First-principles data

[rev-vdW-DF2] CH₃CH₂CH₂ adsorbed on the Rh (111) facet: d(C_ads–Rh_surf), shortest = 2.12 Å, d(H_ads–Rh_surf), shortest = 1.89 Å, d_C–H of the adsorbed species = 1.16 Å, adsorbate C–C bond length = 1.52 Å